First-principles data

Ga3NPAs (Imm2, orthorhombic)
functional: SCAN
remark: doubtful: so small a gap may close between the k-points
calculated band gap: 0.03 eV

YCrGe3 (P63/mmc, hexagonal), spin-paired calculation
functional: WC
calculated band gap: 0.00 eV

CsRbPb2Br6 (P4/mmm, tetragonal)
functional: hybrid DFT (HSE06)
calculated band gap: 2.44 eV

RbCdF3 (Pm-3m, cubic)
functional: GW (G0W0@PBE)
calculated band gap: 5.96 eV

Ba2HfTiO6 (Pmm2, orthorhombic), at a pressure of 3 GPa
functional: DFT (LDA)
calculated band gap: 2.34 eV
expt.: BaHf0.5Ti0.5O3 (alloy, amorphous): optical gap = 4.6 eV (film, direct allowed transition fit, spectroscopic ellipsometry)

SnGe3Si2N8 (Pm, monoclinic), shear strain of +4.5% between the [010] and [001] directions
functional: hybrid DFT (HSE06)
calculated band gap: 3.40 eV

SrPbHfTiO6 (Pmm2, orthorhombic), -1.2% [100] uniaxial strain
functional: B3LYP
calculated band gap: 4.07 eV

BeCd2HgTe4 (Pm, monoclinic), ε_biax = -0.75% in the (010) plane
functional: PBE0@PBE
calculated band gap: 2.03 eV

Mg3Zn5S8 (Pm, monoclinic)
functional: HSE06@PBE
calculated band gap: 3.54 eV

GeSiCSn (Pmn21, orthorhombic), -3% [100] uniaxial strain
functional: DFT-PBEsol
calculated band gap: 0.00 eV

CuAu-ordered AlGaN2
functional: DFT (r2SCAN)
calculated band gap: 3.15 eV

SiSn (P3m1, trigonal)
functional: SCAN
calculated band gap: 0.61 eV